| Crystal | Space group | System | Method | Remark | Result |
|---|---|---|---|---|---|
| cation–anion co-doped tetragonal HfO2 (P42/nmc) with Nb on 12.5% of cation sites and N on 6.25% of anion sites | - | no applied stress, one SQS realization with cell contents Hf28Nb4O60N4 | r2SCAN+rVV10 | the tetragonal cell is distorted, and is tetragonal only on average | Nb effective coordination number 4.6; mean bond distance of Nb to its bonded neighbours 1.962 Å; Hf effective coordination number 6.6; mean bond distance of Hf to its bonded neighbours 2.135 Å; O effective coordination number 3.2; mean bond distance of O to its bonded neighbours 2.119 Å |
| amorphous SiO2 with one OH group per six Si atoms (Si36O75H6 model) | - | one N2 molecule, static geometry at the minimum-energy site of one simulation cell, centre 3.01 Å from the closest atom of the guest-free glass, closest contact N···O = 3.02 Å | r2SCAN+rVV10 | the glass is a bond-switching model | maximum guest harmonic frequency in the frozen-host approximation 2500 1/cm; rigid-host harmonic frequency ω of guest mode 2 (in descending order of frequency) 130 1/cm; 3rd highest harmonic frequency of the guest (host atoms fixed) 110 1/cm; 4th highest harmonic eigenfrequency of the guest with the glass immobilised 80 1/cm; 5th highest harmonic eigenfrequency of the guest with the glass immobilised 70 1/cm; 6th highest harmonic eigenfrequency of the guest with the glass immobilised 60 1/cm |
| amorphous InGaZnO4 | - | Ga atom (neighbours O at 1.89, 1.94, 1.97 and 1.99 Å; H at 1.64 Å; nearest metal In at 2.97 Å; 1.64 Å from the defect) at an O vacancy holding one H (charge 0; as H on metal; the missing O was bonded to 2 In, 1 Ga and 1 Zn; nearest metals Ga at 2.1 Å, In at 2.2 Å, Zn at 2.3 Å, In at 2.3 Å and Zn at 3.3 Å) | LAK on r2SCAN geometries | not checked against measurements; a learned potential made the glass; the structure isn't a minimum in HSE06; it may ionize in a larger cell; the isotropic part lacks core polarization; this form is never the stable one in HSE06 | ⁶⁹Ga isotropic HFC constant 180 MHz; ⁶⁹Ga hyperfine tensor eigenvalue closest to zero 171 MHz; ⁶⁹Ga HFC tensor principal value of intermediate magnitude 172 MHz; ⁶⁹Ga HFC tensor principal value of greatest magnitude 199 MHz |
| wurtzite GaN | P63mc | platinum interstitial defect (Pt(i)), lowest formation energy configuration for each q | r²SCAN | not checked against measurements | (2+/1+) charge transition level above the VBM 0.25 eV; pressure coefficient of the (+2/+1) transition level relative to the valence band maximum -1 meV/GPa; shift per unit pressure of the (+2/+1) trap depth measured from the conduction band edge, E_C − E_T 37 meV/GPa |
| Mo(cyclo[CCHCHCHCHCH])(C6H6) adsorbed on Si-terminated Mo5Si3(110) | - | - | rev-vdW-DF2 | - | total net Bader charge summed over the adsorbate atoms -0.11 e; change in work function due to adsorption of one adsorbate per 1.68 nm² -1.01 eV; highest-frequency harmonic mode of the adsorbate 3117 1/cm |
| gas-phase fragmentation of the GeHF2Cl⁻ anion to Cl⁻ and neutral GeHF2 | - | - | ωB97M-V//ωB97X-D3(BJ) | not checked against measurements | ΔE of dissociation at 0 K 1.53 eV |
| OH-covered Cu2O(100) (5.6 bridging OH per nm²), a model for native Cu oxide | - | reaction O-H* + RuO4 → O-RuO3(OH)*, cell footprint 1.43 nm² | HSE06-D3(BJ)//r2SCAN+rVV10 | r2SCAN+rVV10 missed its lab check on barriers; a lower path may exist; a structure isn't fully relaxed; the path was followed in a higher electronic state | E_TS relative to the separated reactants -0.69 eV |
| diamond-cubic Ge | Fd-3m | vacancy of Ge next to a vacancy of Ge, at the measured lattice, charge -1, spin 1/2, about Cs symmetry, nucleus: Ge with 4 Ge at 2.45 to 2.54 Å, 3.97 Å from the atom with the most spin, mean of 2 alike | DD-PBE0 on HSE06 geometries | this charge is never the stable one; may be spin-contaminated | N↑ − N↓ in the atom's Voronoi cell 0.031 electrons |
| β-Si3N4 (0001) surface with NH2 and NH densities of 6.0 and 6.0 nm⁻², respectively | - | reaction N-H* + N-SiCl3* → (N)2SiCl2* + HCl (later ligand exchange; following N-H* + SiCl4 → N-SiCl3* + HCl; the grafted Si is bonded to one NH of the surface), cell cross-section 1.50 nm² parallel to the surface | transition-state theory on r2SCAN+rVV10 | this method missed its lab check on barriers | lg(k/s⁻¹) at 100 °C -13.4; lg(k/s⁻¹) at 200 °C -8.1; lg(k/s⁻¹) at 300 °C -4.6; lg(k/s⁻¹) at 400 °C -2.2 |
| α-Al2O3 | R-3c | Zr on Al's site, charge +1 | r²SCAN | - | average Bader charge of 3 O atoms 2.0 Å from the defect center -1.54 e; average Bader charge of 3 O atoms 2.1 Å from the defect center -1.59 e; average Bader charge of 4 Al atoms 2.9 Å from the defect center 2.51 e; average Bader charge of 3 O atoms 3.2 Å from the defect center -1.67 e; average Bader charge of 2 Al atoms 3.2 Å from the defect center 2.51 e |
| bare Ru(0001) | - | surface Ru atom (bonded to 9 Ru, and to N and Hf of the adsorbate; 0.1 Å above the adsorbate-free surface's top heavy atom; one of 2 alike) beside the adsorbed product of the step Hf(NMe2)4 → Hf(NMe2)3* + NMe2*, coverage 0.99 per nm² | r2SCAN on r2SCAN+rVV10 geometries | the product may have lower forms | Ru Bader charge (ground state) 0.00 e; Q_Bader of Ru (final state, incl. core-hole charge) -0.26 e |
| Ir(111) with adsorbed CH3N(CH2)CH3 | - | - | rev-vdW-DF2 | - | closest C(ads)–Ir(surf) contact 2.10 Å; closest N(ads)–Ir(surf) contact 2.19 Å; maximum C–N bond distance in the adsorbate 1.51 Å |
| In–Au pair (neutral atoms, isolated) | - | lowest-energy electronic solution found, vs. two non-interacting atoms | scalar-relativistic PBE0 | not checked against measurements | interaction energy ΔE_int at 0.4 Å 8461.3 eV; interaction energy ΔE_int at 0.45 Å 5895.7 eV; interaction energy ΔE_int at 0.5 Å 4246.7 eV; interaction energy ΔE_int at 0.6 Å 2362.8 eV; interaction energy ΔE_int at 0.7 Å 1362.3 eV; interaction energy ΔE_int at 0.8 Å 806.7 eV |
| 3C-SiC | - | substitutional iridium impurity at the silicon site (Ir(Si)) | G0W0 from r2SCAN + r2SCAN relaxation energies | spin-orbit coupling matters here, and is left out; less sure for a partly filled d or f shell; not converged with the cell's size; not checked against measurements | (1+/0) charge transition level above the VBM 1.98 eV |
| gaseous Te(SiMe3)F | - | name: fluoro(trimethylsilyl)tellurium | ωB97X-D3(BJ) | - | Te partial atomic charge (Hirshfeld) 0.11 e; Hirshfeld charge on the trimethylsilyl ligand 0.13 e; F partial atomic charge (Hirshfeld) -0.24 e |
| gas-phase ligand exchange between InCl3 and SiH2Cl2 to form InHCl2 and SiHCl3 | - | - | transition-state theory with Eckart tunneling on PBE0-D3(BJ)//ωB97X-D3(BJ) | not checked against measurements | decadic logarithm of the reaction rate constant in cm³ per molecule per second at 100 °C in the high-pressure limit -23.2; decadic logarithm of the reaction rate constant in cm³ per molecule per second at 200 °C in the high-pressure limit -21.4; decadic logarithm of the reaction rate constant in cm³ per molecule per second at 300 °C in the high-pressure limit -20.2; decadic logarithm of the reaction rate constant in cm³ per molecule per second at 400 °C in the high-pressure limit -19.4 |
| C impurity in the Σ5 (001) twist GB of fcc Cu | - | Γ = 1/0.64 atoms/nm² | RPBE | only its sign in r2SCAN was checked against measurements | solute-induced change in the work of separation per solute atom in the Rice-Wang model, lowest-energy site on either fracture surface (negative = embrittling) -0.33 eV |
| polar Pca2₁ phase of Hf0.5Zr0.5O2 with 3.12 cat.% Ba and compensating vacancies on 1.56% of O sites | - | (111) thin film under -2% biaxial strain, one quasirandom Zr16Hf15BaO63 supercell | GGA-PBEsol | not checked against measurements | a 5.215 Å; unit-cell dimension along the b axis 5.004 Å; unit-cell edge c 5.047 Å |
| adsorbed PtF4 on the Si-terminated (011) facet of PtSi (axes chosen so that b < a < c) | - | - | detailed balance with unit sticking on rev-vdW-DF2 | this method missed its lab check on binding energies | log10 k_des (s⁻¹) at 200 °C -41.2; log10 k_des (s⁻¹) at 300 °C -31.2; log10 k_des (s⁻¹) at 400 °C -24.1 |
| α-quartz SiO2 | - | substitutional iron impurity at the silicon site (Fe(Si)), charge -2, spin 2, about C2 symmetry, nucleus: O with 2 Si at 1.59 to 1.63 Å, 4.44 Å from the atom with the most spin, mean of 2 alike | HSE | - | isotropic part of the ¹⁷O hyperfine tensor -0.76 MHz; ¹⁷O axial hyperfine parameter b with A∥ = a + 2b -0.15 MHz; oxygen-17 quadrupole coupling constant (QCC) -5.21 MHz; asymmetry parameter of the electric-field-gradient (EFG) tensor 0.24; N↑ − N↓ in the atom's Voronoi cell 0.002 electrons; p-projected spin magnetization within the atom's PAW sphere 0.001 electrons |
| diamond cubic Si | - | vacancy-lithium pair (Va(Si)–Li(i)), charge +1, spin 1, about Cs symmetry, nucleus: Si with 4 Si at 2.36 to 2.37 Å, 3.68 Å from the atom with the most spin, mean of 2 alike | r2SCAN on HSE06 geometries | - | N↑ − N↓ in the atom's Voronoi cell 0.036 electrons |
| gas-phase reaction YCp2(SiH3) → YCp2 + SiH3 | - | - | a collision-limit estimate on ωB97M-V//PBE0-D3(BJ) | not checked against measurements | log10 of an upper bound on the high-pressure rate constant in s⁻¹ at 200 °C -14.0; log10 of an upper bound on the high-pressure rate constant in s⁻¹ at 300 °C -8.5; log10 of an upper bound on the high-pressure rate constant in s⁻¹ at 400 °C -4.6 |
| amorphous Al2O3 on ZnO(11-20) | - | O atom (bonded to 3 Al at 1.78 to 1.88 Å; 5.8 Å into the amorphous Al2O3 from the interface) in a stack | HSE06 ΔSCF | atoms' shifts narrowly missed their lab check; one small model of the interface; includes this model's interface dipole | O 1s core-electron binding energy shift (ΔCEBE), with the ZnO interior average set to zero 0.47 eV |
| clean W(110) | - | MoCl5 adsorbed on a full inhibitor layer of 3-hexyne (bound by hexyne → C6H9* + ½ H2; 3.4 per nm²), cell footprint 1.48 nm² | optB88-vdW//r2SCAN+rVV10 | not checked against measurements; the adsorbed precursor is ionized, so this holds only at about one per cell | adsorption energy for molecular (undissociated) adsorption, negative if favorable -1.47 eV |